Simulation summary

lithium interstitial in amorphous Ga2O3, ε_F = E_g/2, referenced to the VBM by HSE06 on r2SCAN geometries (remark: not checked against measurements; a learned potential made the glass) => ground-state charge state 1 e